Q: What does PW91 give for a 2D sheet of Al4Ga2Se5S (remark: doubtful: it includes the strain energy of another functional's geometry)?
A: The alloy formation energy referenced to the corresponding Al6Se5S and Ga6Se5S sheets is -12.28 meV per atom.